formula & space group & system & theory & remark & IP [eV] & observed \\
\hline
CaBi2O4 (001) & C2/m, #12 & t_film = 12.2 Å & GGA-PBEsol & - & 5.62 & - \\
indium(III) telluride (10-11) & R-3c, #167 & t_film = 12.2 Å & HSEsol & doubtful: this k-mesh is coarse for a metal & 5.52 & - \\
Sc3InN4 (010) & Pmmn, #59 & t_film = 11.3 Å & DFT-LDA & - & 3.94 & - \\
NaGeP (10-10) & P63mc, #186 & t_film = 12.5 Å & HSE06 hybrid DFT & - & 3.95 & - \\
MgZn4S4Te (11-20) & R3m, #160 & t_film = 5.9 Å & PBEsol+D3(BJ) & - & 5.47 & - \\
Zr2TiS4Se2 & Cm, #8 & isolated sheet, N = 2 layers & r²SCAN+D3(BJ) & doubtful & 6.09 & - \\
Cd5OS4 (100) & I-4m2, #119 & t_film = 8.1 Å & HISS & doubtful: the cells may differ in a second way, such as a distortion that only some of them made, so their differences needn't come from the stated change & 6.70 & - \\
RbScS2 (11-20) & R-3m, #166 & t_film = 9.5 Å & TASK & - & 4.22 & - \\
BeZn4Se3Te2 & Imm2 & (100) surface, 4.0 Å film & GGA-PBEsol & - & 5.34 & - \\
Pb2Sn2SSe3 (110) & P4mm, #99 & t_film = 14.9 Å & r2SCAN meta-GGA & - & 4.04 & - \\
K2MnCl4Br2 (101) & I4/mmm, #139 & t_film = 17.0 Å & GGA-PBEsol & - & 6.29 & - \\
LaAuO (11-20) & R-3m, #166 & t_film = 8.1 Å & vdW-DF2 & - & 3.92 & - \\
Cs2MgCl4 (100) & I4/mmm, #139 & t_film = 10.1 Å & DFT-LDA & - & 5.75 & - \\
NiAs-type barium oxide (10-10) & P63/mmc, #194 & t_film = 9.7 Å & mBEEF & - & 1.95 & BaO (Fm-3m): ionisation energy = 5 eV (photoemission threshold) \\
calcium peroxide & - & slab model of the (001) surface, approximately 14 Å thick & DFT-LDA & - & 4.20 & - \\
V2CdBr6 & - & Ti substituting for V in a sheet, 1 in 10 & GGA-PBEsol & - & 4.01 & - \\
InSeO3F (001) & P-1, #2 & t_film = 6.5 Å & GGA-PBEsol & - & 6.97 & - \\
Mg2SSe (100) & Pmmn, #59 & t_film = 5.6 Å & DFT-LDA & - & 4.84 & - \\
CuV2O6 & P-1 & (110) surface, 12.8 Å film & HISS & - & 9.82 & - \\
Ba3CrN3 (0001) & P63/m, #176 & t_film = 10.8 Å & r2SCAN meta-GGA & - & 2.11 & - \\
ScCuSe2 (001) & C2/m, #12 & t_film = 11.7 Å & GGA-PBEsol & - & 4.65 & - \\
InGa4As4Sb (100) & Imm2, #44 & t_film = 8.3 Å & r2SCAN meta-GGA & - & 4.95 & - \\
Cd3Zn2S2Te3 (11-20) & R3m, #160 & t_film = 8.5 Å & GAM & - & 5.38 & - \\
RbSb (001) & P212121, #19 & t_film = 19.1 Å & r²SCAN+rVV10 & - & 2.27 & - \\